DFT results

HSE06-D3(BJ)//r²SCAN+rVV10 with a ωB97M-V cluster correction run on (2×1) Si₀.₅Ge₀.₅(100) with one hydrogen atom chemisorbed on each atom of the surface dimers, etch step (*Ge)(*GeH)(*Si)SiH + HCl(g) → (*GeH)(*Si)SiHCl + *GeH (HCl breaking the Si-Ge back bond), Si site with initial bond lengths Si–H 1.49 Å, Si–Si 2.36 Å, Si–Ge 2.40 and 2.45 Å, cleavage of the 2.40 Å bond, 1.22 nm² surface cell (remark: r2SCAN+rVV10 missed its lab check on barriers; a lower path may exist; one random arrangement of the alloy) finished: activation barrier (from the adsorbed state) = 1.56 eV, transition-state energy (relative to the separated reactants) = 1.35 eV, reverse barrier = 1.47 eV, overall barrier (largest rise from any state to a later one) = 1.56 eV
ωB97M-V//r²SCAN+rVV10 run on methyl-terminated amorphous SiO₂ with residual OH (2.8 Si-CH₃ and 1.4 OH per nm²), a model of SiOCH, reaction O-H* + PH2(tBu) → O-PH(tBu)* + H2 (PH2(tBu) = (tert-butyl)phosphine), supercell area of 1.45 nm² (remark: r2SCAN+rVV10 missed its lab check on barriers; one patch of a glass that a learned potential made; the slab may have a lower form) finished: activation barrier (from the adsorbed state) = 3.04 eV, transition-state energy (relative to the separated reactants) = 2.36 eV
RPBE//r²SCAN+rVV10 run on clean Si(111)-2×2 with adatoms, reaction H2O(g) → OH* + H* (dissociative adsorption; OH goes to the Si adatom and H to the Si rest atom) at an adatom and the nearest rest atom (bare Si and bare Si), simulation cell of area 1.54 nm² (remark: r2SCAN+rVV10 missed its lab check on barriers) finished: activation barrier (from the adsorbed state) = 0.31 eV, transition-state energy (relative to the separated reactants) = 0.22 eV, reverse barrier = 2.25 eV
r²SCAN+rVV10 run on a-SiN:H ([H] = 20 at.%, cell composition Si₄₄N₆₂H₂₆), reaction Si-N + H2O → Si-OH + H-N of one molecule with one Si-N bond, for one 1.74 Å bond chosen for a low-energy transition state, attacked Si bonded to 4 N, leaving N bonded to 1 H and 2 Si at 115° and 124° to that bond (remark: barely checked against measurements; the glass is a bond-switching model; probably about 0.2 eV too low, to judge by coupled cluster on molecules; next to no barrier is left with zero-point energy; the attacked bond doesn't fully break) finished: activation barrier (from the molecule's lowest state beside the bond) = 0.08 eV
RPBE//r²SCAN+rVV10 run on bare beta-Ga₂O₃(010), reaction SiMe3(NMe2) → SiMe3* + NMe2* (dissociative adsorption), surface supercell of 1.37 nm² (remark: r2SCAN+rVV10 missed its lab check on barriers) finished: activation barrier (from the adsorbed state) = 1.11 eV, transition-state energy (relative to the separated reactants) = 0.78 eV, reverse barrier = 2.03 eV
optB88-vdW//r²SCAN+rVV10 run on Cu₂O(100) surface bearing 5.6 bridging OH groups per nm², representing the native oxide of copper, reaction SiMe3(NMe2) → SiMe3* + NMe2* (with further changes of bonds; SiMe3(NMe2) = (dimethylamino)trimethylsilane), supercell area of 1.43 nm² (remark: r2SCAN+rVV10 missed its lab check on barriers) finished: activation barrier (from the adsorbed state) = 1.57 eV, transition-state energy (relative to the separated reactants) = 0.54 eV
r²SCAN+rVV10 run on clean Si(001)-2x1, reaction PH3(g) → PH2* + H* (dissociative adsorption; PH2 goes to the Si atom and H to the Sb atom) at the two atoms of one dimer (bare Si and bare Sb), surface supercell of 2.36 nm² (remark: this method missed its lab check on barriers; the adsorbed state is at another site) finished: activation barrier (from the adsorbed state) = 1.45 eV
r²SCAN+rVV10 run on α-AlF₃(011̄2) + 1 AlF₃, ligand transfer F* + SiCl3(CH3) → Cl* + SiFCl2(CH3), which hands Cl to the added Al atom (originally bonded to 5 F), cell area 1.92 nm² (remark: this method missed its lab check on barriers; a lower path may exist; the barrier may be largely the molecule's release from another site) finished: activation barrier (from the adsorbed state) = 1.59 eV, transition-state energy (relative to the separated reactants) = 0.77 eV, reverse barrier (from the adsorbed products) = 2.12 eV, overall barrier (largest rise from any state to a later one, desorption included) = 1.59 eV
HSE06-D3(BJ)//r²SCAN+rVV10 run on clean AlN (101̄0) facet, reaction Zn (adatom) + Al (top layer) → Zn (top layer) + Al (adatom) (an adatom's exchange into the top layer), surface supercell of 1.23 nm² (remark: not checked against measurements) finished: activation barrier = 2.31 eV, reverse barrier = 0.73 eV
RPBE//r²SCAN+rVV10 run on bare Mo(110), reaction Hf(MeCp)2Me(OMe) → Hf(MeCp)2Me* + OMe* (Hf(MeCp)2Me(OMe) = methoxo(methyl)bis(methylcyclopentadienyl)hafnium), 1.12 nm² cell (remark: r2SCAN+rVV10 missed its lab check on barriers; a higher saddle may lie on the way; crowded by its periodic images; the adsorbed molecule has a nearly broken bond) finished: activation barrier (from the adsorbed state) = 0.80 eV
rev-vdW-DF2//r²SCAN+rVV10 run on Ru(0001) at a terrace loading of 1.0 F/nm², etch step *RuOF2 + *F → RuOF3(g) (the Ru is an adatom, and takes F from the terrace), cell area 1.01 nm² (remark: not checked against measurements; a structure isn't fully relaxed; its electronic state is in doubt) finished: activation barrier = 0.57 eV, reverse barrier (from an intermediate) = 0.15 eV
rev-vdW-DF2//r²SCAN+rVV10 run on H-covered Co(0001) (1 ML, fcc sites), reaction aniline → NHPh* + H* (by N-H scission), supercell area of 0.84 nm² (remark: r2SCAN+rVV10 missed its lab check on barriers) finished: activation barrier (from the adsorbed state) = 2.06 eV, transition-state energy (relative to the separated reactants) = 1.44 eV